DFT results

PET-OMat-S+D3(BJ) (machine-learned potential) predicts that ordered Mg0.25Zn0.75SiN2 [C2, monoclinic] has a volume of 10.3 Å^3/atom.
DFT (r2SCAN) predicts that a Vac(Pd)^{0} center (10-fold site) in Bi2Ca3Pd4 [C2/m, monoclinic] (simulation box of 36 atoms) has a density of states within about 0.4 eV of the Fermi energy of 0.327 states/eV per atom.
DFT (PBEsol) gives a Vac(F)^{0} center (next to 2 Li and 1 Mn) in F5Li2Mn [C2/c, monoclinic] (32-atom cell, chemical potentials of the pure elements) a formation enthalpy of 4.08 eV.
DFT (LDA) predicts that Al4V5 [I4/mmm, tetragonal] has a density of states within about 0.4 eV of the Fermi energy of 0.718 states/eV per atom.
DFT (PBEsol) gives CaPd5Si2Y [P4/mmm, tetragonal] a density of states within about 0.4 eV of the Fermi energy of 0.460 states/eV per atom.
hybrid DFT (HSE06) gives GeO8Ti2Zr (010) [Cmm2, orthorhombic] (9.9 Å thick layer) a theoretical energy gap of 2.69 eV.
DFT (LDA) gives a Si(P) center in a sheet of MgPSe3 (25% Si doping) a theoretical maximum gap around the Fermi energy of 1.980 eV and a theoretical E_LUMO − E_HOMO of 0.000 eV.
DFT (PBEsol) gives CuFePd2 (110) [P4/mmm, tetragonal] (3.8 Å thick layer) an E_surf of 1.97 J/m^2.
DFT (PBEsol) predicts that CoSiV (001) [Pnma, orthorhombic] (13.5 Å thick layer) has an E_surf of 3.33 J/m^2.
PBEsol+DMFT predicts that AgMnZn [P4/nmm, tetragonal] has a largest persistent d-electron local moment in the paramagnet of 0.627 Bohr magnetons and a max. d-shell μ_inst of 2.107 Bohr magnetons.
EAM (force field) predicts that Au8Cu [I4/mmm, tetragonal] has a volume of 16.1 Å^3/atom.
PET-OMAD-S (machine-learned potential) predicts that Mg substituting for Ag in TiMo5IrAg [Pmm2] (1 in 4) has a substitution energy E_sub of -0.55 eV.
DFT (PBEsol) predicts that C3Ta2Zr (001) [I4/mmm, tetragonal] (20.3 Å thick layer) has a work function Φ of 3.77 eV.
BLYP predicts that CuNbSn (010) [Pnma, orthorhombic] (7.8 Å thick layer) has a density of states within about 0.2 eV of the Fermi energy of 0.576 states/eV per atom.
PBEsol+DMFT gives AlAuTi [F-43m, cubic] a largest persistent d-electron local moment in the paramagnet of 0.060 Bohr magnetons and a max. d-shell μ_inst of 1.637 Bohr magnetons.
mBEEF gives L10 CdPd (110) (10.6 Å thick layer) a work function Φ of 4.24 eV.